DFT results

With optB88-vdW, we obtain for a CaY4Rh5(110) slab [P4/mmm] (slab thickness = 9.6 Å) a mean density of states in a window of roughly ±0.2 eV centred on E_F of 0.657 states/eV per atom.

With PBEsol, we obtain for a Ti4RhAg(110) slab [P4/mmm] (slab thickness = 8.5 Å) a mean density of states in a window of roughly ±0.2 eV centred on E_F of 1.265 states/eV per atom.

Calculations on the (110) surface of Au3Ge2 [P-1] (8.9 Å film) with LDA (remark: doubtful) yield a mean density of states in a window of roughly ±0.2 eV centred on E_F of 0.352 states/eV per atom.

Calculations on a MgYPt4Al2(11-20) slab [R-3m] (slab thickness = 4.3 Å) with r²SCAN (remark: doubtful) yield a mean density of states in a window of roughly ±0.2 eV centred on E_F of 0.362 states/eV per atom.

Calculations on Zr2Ag4Zn3 [Fmmm] with r²SCAN yield a mean density of states in a window of roughly ±0.2 eV centred on E_F of 0.403 states/eV per atom.

Calculations on Mn2FeCo [R3m] with r²SCAN yield a mean density of states in a window of roughly ±0.2 eV centred on E_F of 0.545 states/eV per atom, a Fermi-surface average of v_F of 4.095 10⁵ m/s, a spin polarization near E_F of -43.41 % and a highest spin magnetic moment among all atomic sites of 3.724 Bohr magnetons.

Calculations on a Hf5Ga(010) slab [Cmmm] (slab thickness = 6.5 Å) with HSE06 yield a mean density of states in a window of roughly ±0.2 eV centred on E_F of 1.388 states/eV per atom.

With BEEF-vdW, we obtain for HfZrTa2Si2 [I4mm] a mean density of states in a window of roughly ±0.2 eV centred on E_F of 0.489 states/eV per atom.

With TASK, we obtain for the (10-10) surface of HfPo [P63/mmc] (9.6 Å film) a mean density of states in a window of roughly ±0.2 eV centred on E_F of 0.546 states/eV per atom.

Calculations on a Pt3Sb2(110) slab [Ibam] (slab thickness = 16.7 Å) with r²SCAN yield a mean density of states in a window of roughly ±0.2 eV centred on E_F of 0.367 states/eV per atom.

Calculations on a slab model of the (010) surface of Ru2CuAl3 (~12 Å slab cut parallel to {110} of the cubic parent structure, with Ir occupying the outermost Ru sites) with HISS yield a mean density of states in a window of roughly ±0.2 eV centred on E_F of 0.251 states/eV per atom.

With PBEsol+SOC, we obtain for a slab model of the (0001) surface of CoPd (~8 Å slab cut parallel to {111} of the cubic parent structure, with Ag occupying the outermost Pd sites) a mean density of states in a window of roughly ±0.2 eV centred on E_F of 0.629 states/eV per atom, a highest spin magnetic moment among all atomic sites of 1.712 Bohr magnetons and a maximum absolute local orbital moment of 0.100 Bohr magnetons.

Calculations on LaAgCu [C2/m] with HSE06 yield a mean density of states in a window of roughly ±0.2 eV centred on E_F of 0.548 states/eV per atom.

Calculations on a Ti2V3C4(001) slab [C2/m] (slab thickness = 19.0 Å) with r²SCAN yield a mean density of states in a window of roughly ±0.2 eV centred on E_F of 0.545 states/eV per atom.

With r2SCAN+SOC, we obtain for a Cu3Sn(11-20) slab [P63/mmc] (slab thickness = 11.0 Å) a mean density of states in a window of roughly ±0.2 eV centred on E_F of 0.365 states/eV per atom.

With PBEsol, we obtain for a Ti4IrCu(110) slab [P4/mmm] (slab thickness = 8.5 Å) a mean density of states in a window of roughly ±0.2 eV centred on E_F of 1.112 states/eV per atom.

Calculations on a (100) film of VW (about 8 Å thick, with Ti for the outermost V) with r²SCAN yield a mean density of states in a window of roughly ±0.2 eV centred on E_F of 1.124 states/eV per atom.

With PBEsol, we obtain for a Sc4Ni5Zn(110) slab [P4/mmm] (slab thickness = 4.4 Å) (remark: doubtful) a mean density of states in a window of roughly ±0.2 eV centred on E_F of 0.727 states/eV per atom.

With MGGAC, we obtain for an In6Sn(11-20) slab [R-3] (slab thickness = 14.0 Å) (remark: doubtful) a mean density of states in a window of roughly ±0.2 eV centred on E_F of 0.369 states/eV per atom.

Calculations on LaHfAs2 [R-3m] with optB86b-vdW yield a mean density of states in a window of roughly ±0.2 eV centred on E_F of 0.412 states/eV per atom and a Fermi-surface average of v_F of 5.908 10⁵ m/s.

Calculations on the (110) surface of Sc3Pd2Cu [P4/mmm] (4.6 Å film) with HSE06 yield a mean density of states in a window of roughly ±0.2 eV centred on E_F of 0.617 states/eV per atom.

Calculations on a CsCo2S2(101) slab [I4/mmm] (slab thickness = 3.6 Å) with PBEsol yield a mean density of states in a window of roughly ±0.2 eV centred on E_F of 0.950 states/eV per atom, a spin polarization near E_F of -52.25 % and a highest spin magnetic moment among all atomic sites of 0.428 Bohr magnetons.

Calculations on a Pt2PdGe4(11-20) slab [R-3m] (slab thickness = 7.9 Å) with HSE06 yield a mean density of states in a window of roughly ±0.2 eV centred on E_F of 0.298 states/eV per atom.

With r²SCAN, we obtain for an Ag4Al3(001) slab [I4/mmm] (slab thickness = 13.9 Å) a mean density of states in a window of roughly ±0.2 eV centred on E_F of 0.450 states/eV per atom.

Calculations on a TaNbW6(010) slab [Imm2] (slab thickness = 11.2 Å) with r2SCAN+SOC yield a mean density of states in a window of roughly ±0.2 eV centred on E_F of 0.570 states/eV per atom.

With PBEsol, we obtain for Fe5Ir [P4/mmm] a mean density of states in a window of roughly ±0.2 eV centred on E_F of 1.062 states/eV per atom, a spin polarization near E_F of 12.38 % and a highest spin magnetic moment among all atomic sites of 2.285 Bohr magnetons.

Calculations on a PtCu3(11-20) slab [R-3m] (slab thickness = 4.0 Å) with PBEsol yield a mean density of states in a window of roughly ±0.2 eV centred on E_F of 0.759 states/eV per atom.

Calculations on an Ag3Cu2(110) slab [P4/mmm] (slab thickness = 8.0 Å) with PBEsol yield a mean density of states in a window of roughly ±0.2 eV centred on E_F of 0.306 states/eV per atom.

With PBEsol, we obtain for SrAgGe3 [I4mm] a mean density of states in a window of roughly ±0.2 eV centred on E_F of 0.260 states/eV per atom.

With PBEsol, we obtain for a SrRhNiSb2(100) slab [P4/nmm] (slab thickness = 8.9 Å) a mean density of states in a window of roughly ±0.2 eV centred on E_F of 0.614 states/eV per atom.

Calculations on a Sr2MgZn(110) slab [Fm-3m] (slab thickness = 5.6 Å) with HSE06 (remark: doubtful) yield a mean density of states in a window of roughly ±0.2 eV centred on E_F of 0.585 states/eV per atom.

With r²SCAN, we obtain for a TaCo4Ga3(100) slab [I4/mmm] (slab thickness = 6.1 Å) a mean density of states in a window of roughly ±0.2 eV centred on E_F of 0.539 states/eV per atom, a spin polarization near E_F of -19.25 % and a highest spin magnetic moment among all atomic sites of 1.192 Bohr magnetons.